Within DFT (r2SCAN), Al3B2Sb3As2 (R3m) is found to have a density of 4.526 g cm⁻³, a ⟨dNN⟩ of 2.370 Å, a unit-cell parameter a of 3.977 Å, a c-axis length of 49.64 Å and an average of the 4 shortest interatomic distances from the Sb site of 2.510 Å.
Within DFT (r2SCAN), CoCrCl6 (R-3, #148) is found to have a density of 3.321 g cm⁻³, a ⟨dNN⟩ of 2.339 Å, a unit-cell parameter a of 5.927 Å, a c-axis length of 15.96 Å and an average of the 2 shortest interatomic distances from the Cl site of 2.359 Å.
Within DFT-PBEsol, GdRhGa (C2/m, #12) is found to have a density of 9.284 g cm⁻³, a ⟨dNN⟩ of 2.560 Å, a unit-cell parameter a of 10.62 Å, a b lattice parameter of 4.425 Å, a c-axis length of 5.126 Å and a conventional unit cell angle β of 101.6 deg.
Within DFT (r2SCAN), Ag3PTe4 (P-43m, #215) is found to have a density of 5.862 g cm⁻³, a ⟨dNN⟩ of 2.630 Å, a unit-cell parameter a of 6.258 Å and a d_avg (Te site to first-shell neighbours) of 2.547 Å.
Within DFT (r2SCAN), K2CaTiSe4 (P-1, #2) (P-1 order) is found to have a density of 3.733 g cm⁻³, a ⟨dNN⟩ of 2.777 Å, a unit-cell parameter a of 8.207 Å, a b lattice parameter of 8.876 Å and a c-axis length of 10.59 Å.
ZnWSe4 (P2/c, #13) was studied in DFT-PBEsol, where its density equals 7.148 g cm⁻³, its ⟨dNN⟩ equals 2.435 Å, its unit-cell parameter a equals 5.637 Å, its b lattice parameter equals 7.543 Å, its c-axis length equals 6.175 Å and its conventional unit cell angle β equals 90.78 deg.
Within DFT-PBEsol, Heusler TaCo2Al (-2% biaxial strain in the (110) plane) is found to have a density of 10.88 g cm⁻³, a ⟨dNN⟩ of 2.496 Å, a distance from cobalt to the closest atom in its first coordination shell of 2.493 Å, a longest center-to-vertex distance in the Co coordination polyhedron of 2.563 Å and a perpendicular strain ε⊥ along the (110) normal of 1.506 %.
In2Se (indium(I) selenide) (Pn-3m, #224) was studied in DFT (r2SCAN), where its density equals 3.322 g cm⁻³, its ⟨dNN⟩ equals 2.926 Å, its unit-cell parameter a equals 6.757 Å and its average of the 2 shortest interatomic distances from the In site equals 2.926 Å. As measured, In2Se (phase not stated) has a density of 6.17 g/cm³.
Within DFT (r2SCAN), TaRuAl (Amm2, #38) is found to have a density of 11.12 g cm⁻³, a ⟨dNN⟩ of 2.606 Å, a unit-cell parameter a of 8.057 Å, a b lattice parameter of 5.211 Å, a c-axis length of 8.793 Å and a d_avg (Ta site to first-shell neighbours) of 2.995 Å.
Within rVV10, C10H8Br2F2Sb2Pd (P-1, #2) is found to have a density of 3.381 g cm⁻³, a ⟨dNN⟩ of 1.374 Å, a unit-cell parameter a of 3.909 Å, a b lattice parameter of 8.808 Å, a c-axis length of 9.819 Å and an average of the 2 shortest interatomic distances from the Pd site of 2.025 Å.
ordered TiS0.5Se1.5 (Cm, #8) was studied in rVV10, where its density equals 4.572 g cm⁻³ and its ⟨dNN⟩ equals 2.554 Å.
Na2SnH5F (I4mm) was studied in DFT (r2SCAN), where its density equals 2.795 g cm⁻³, its ⟨dNN⟩ equals 2.024 Å, its unit-cell parameter a equals 5.022 Å, its c-axis length equals 8.893 Å and its average of the 12 shortest interatomic distances from the Na site equals 2.754 Å.
Mn2B3 (P63/mmc, #194) was studied in DFT (r2SCAN), where its density equals 5.978 g cm⁻³, its ⟨dNN⟩ equals 1.939 Å, its unit-cell parameter a equals 2.713 Å, its c-axis length equals 12.40 Å and its average of the 7 shortest interatomic distances from the Mn site equals 2.080 Å.
Ta2V2Cr7FeMo4 (I-42m, #121) was studied in DFT (r2SCAN) (remark: doubtful), where its density equals 9.322 g cm⁻³, its ⟨dNN⟩ equals 2.608 Å, its unit-cell parameter a equals 6.089 Å, its c-axis length equals 12.18 Å and its average of the 8 shortest interatomic distances from the Fe site equals 2.604 Å.
Within DFT (r2SCAN), WCu4 (R-3m) is found to have a density of 11.45 g cm⁻³, a ⟨dNN⟩ of 2.546 Å, a unit-cell parameter a of 2.639 Å, a c-axis length of 31.61 Å and an average of the 12 shortest interatomic distances from the Cu site of 2.605 Å.
Within DFT (r2SCAN), In4Al3N6Sb (R3m, #160) is found to have a density of 5.697 g cm⁻³, a ⟨dNN⟩ of 2.046 Å, a unit-cell parameter a of 3.352 Å, a c-axis length of 67.06 Å and an average of the 4 shortest interatomic distances from the N site of 2.065 Å.
Within DFT-PBEsol, NpSbSe (P4/nmm, #129) is found to have a density of 10.23 g cm⁻³, a ⟨dNN⟩ of 2.881 Å, a unit-cell parameter a of 4.105 Å, a c-axis length of 8.439 Å and an average of the 5 shortest interatomic distances from the Se site of 2.934 Å.
Within DFT (r2SCAN), ordered In0.5Ga0.5BSb2 (P1, #1) is found to have a density of 5.851 g cm⁻³, a ⟨dNN⟩ of 2.447 Å, a unit-cell parameter a of 8.292 Å, a b lattice parameter of 8.292 Å and a c-axis length of 9.058 Å.
ordered Hf1.5Zr0.5C (C2/m, #12) was studied in DFT (r2SCAN), where its density equals 10.90 g cm⁻³, its ⟨dNN⟩ equals 2.264 Å, its unit-cell parameter a equals 11.23 Å, its b lattice parameter equals 6.584 Å, its c-axis length equals 6.489 Å and its conventional unit cell angle β equals 124.3 deg.
Within DFT-PBEsol, Hf2Ag (Cmmm, #65) is found to have a density of 13.14 g cm⁻³, a ⟨dNN⟩ of 2.966 Å, a unit-cell parameter a of 4.232 Å, a b lattice parameter of 12.91 Å, a c-axis length of 4.298 Å and an average of the 12 shortest interatomic distances from the Hf site of 3.031 Å.
Within DFT-PBEsol, MnFe8Ru3Pd4 (P4mm, #99) (remark: doubtful) is found to have a density of 10.37 g cm⁻³, a ⟨dNN⟩ of 2.553 Å, a unit-cell parameter a of 2.599 Å, a c-axis length of 29.20 Å and a d_avg (Ru site to first-shell neighbours) of 2.593 Å.
Mg5ZrTa3 (C2/m) (C2/m order with 50% unlike pairs) was studied in DFT (r2SCAN), where its density equals 6.786 g cm⁻³, its ⟨dNN⟩ equals 2.854 Å, its unit-cell parameter a equals 10.82 Å, its b lattice parameter equals 10.18 Å, its c-axis length equals 7.115 Å and its conventional unit cell angle β equals 109.2 deg.
Lu3PdNi2 (P4/mmm, #123) was studied in DFT (r2SCAN), where its density equals 11.30 g cm⁻³, its ⟨dNN⟩ equals 2.857 Å, its unit-cell parameter a equals 3.313 Å, its c-axis length equals 10.03 Å and its d_avg (Lu site to first-shell neighbours) equals 3.032 Å.
Within hybrid DFT (HSE06), ordered Hg0.375Mg0.625S0.875Se0.125 (P3m1, #156) is found to have a density of 4.374 g cm⁻³, a ⟨dNN⟩ of 2.487 Å, a unit-cell parameter a of 4.105 Å, a c-axis length of 26.70 Å and an average of the 4 shortest interatomic distances from the Mg site of 2.489 Å.
Within hybrid DFT (HSE06), SnO2 (tin dioxide) (I-42d, #122) is found to have a density of 3.579 g cm⁻³, a ⟨dNN⟩ of 1.932 Å, a unit-cell parameter a of 5.808 Å, a c-axis length of 8.291 Å and an average of the 4 shortest interatomic distances from the Sn site of 1.932 Å. Measurements on SnO2 (tetragonal, P42/mnm) find a density of 7 g/cm³.
Cr3Mn (Cmcm, #63) was studied in DFT-PBEsol, where its density equals 8.016 g cm⁻³, its ⟨dNN⟩ equals 2.406 Å, its unit-cell parameter a equals 5.594 Å, its b lattice parameter equals 7.906 Å, its c-axis length equals 3.952 Å and its average of the 14 shortest interatomic distances from the Mn site equals 2.578 Å.
Cs2Ca2H2Cl3F (Cmcm, #63) was studied in hybrid DFT (HSE06), where its density equals 3.029 g cm⁻³, its ⟨dNN⟩ equals 2.663 Å, its unit-cell parameter a equals 11.10 Å, its b lattice parameter equals 10.43 Å and its c-axis length equals 8.970 Å.
Within r²SCAN+D3(BJ), SnF2O3S2 (P3121, #152) is found to have a density of 3.672 g cm⁻³, a ⟨dNN⟩ of 1.705 Å, a unit-cell parameter a of 5.720 Å, a c-axis length of 12.87 Å and an average of the 2 shortest interatomic distances from the Sn site of 1.951 Å.
Within r²SCAN+rVV10, Sb4Te3 (R-3m, #166) is found to have a density of 6.403 g cm⁻³, a ⟨dNN⟩ of 3.010 Å, a unit-cell parameter a of 4.314 Å, a c-axis length of 41.98 Å and a d_avg (Te site to first-shell neighbours) of 3.091 Å. Measurements on it find a = 4.26, c = 41.55 Å (laitakarite type).
Mn4N (tetramanganese nitride) (Pm-3m, #221) (+1.5% biaxial strain in the (110) plane) was studied in DFT-PBEsol (remark: doubtful), where its density equals 7.570 g cm⁻³, its ⟨dNN⟩ equals 2.002 Å, its distance from manganese to the closest atom in its first coordination shell equals 1.851 Å, its longest center-to-vertex distance in the Mn coordination polyhedron equals 2.648 Å and its perpendicular strain ε⊥ along the (110) normal equals -0.861 %. Measurements on unstrained Mn4N (Pm-3m) find a density of 6.789 g/cm³ (X-ray density).
Within DFT (r2SCAN), In4GaSb5 (R-3m) is found to have a density of 6.919 g cm⁻³, a ⟨dNN⟩ of 2.988 Å, a unit-cell parameter a of 4.270 Å, a c-axis length of 51.87 Å and an average of the 6 shortest interatomic distances from the Sb site of 3.013 Å.
Within DFT-PBEsol, Hf2Mo3Fe (R-3m, #166) is found to have a density of 11.75 g cm⁻³, a ⟨dNN⟩ of 2.741 Å, a unit-cell parameter a of 5.182 Å, a c-axis length of 12.78 Å and an average of the 6 shortest interatomic distances from the Mo site of 2.595 Å.